First-principles data

According to LAK on r²SCAN geometries, an O atom (bonded to 2 Ga; to 1 In, 1 Ga and 1 Zn without the defect; 2.74 Å from the defect) at an O vacancy (charge +2; the missing O was bonded to 1 In and 2 Ga; nearest metals In at 2.1 Å, Ga at 2.6 Å, Ga at 2.7 Å, Ga at 2.8 Å and Zn at 3.0 Å) in InGaZnO₄ in the amorphous phase (remark: such values missed their lab check; a learned potential made the glass; includes a lasting rearrangement of the glass) has a NQCC C_Q for ¹⁷O of -5.78 MHz.